DFT results

platinum (space group Fm3̄m), +3% uniaxial strain along [001]
functional: DFT-r2SCAN
ρ_ab (phonon-limited, 300 K): 10.71 μΩ-cm
phonon-limited resistivity along the c axis at 300 K: 10.42 μΩ-cm
dimensionless electron–phonon coupling λ_el-ph: 0.722
electronic mean free path ℓ at 300 K: 4.861 nm
measured: unstrained Pt (Fm-3m): resistivity = 10.6 μΩ cm (bulk), electron–phonon coupling constant = 0.6 (empirical, from tunnelling, Tc and specific heat)

BaSm₂O₃ (space group P3̄m1)
functional: DFT-r2SCAN
enthalpy of formation: -2.98 eV per atom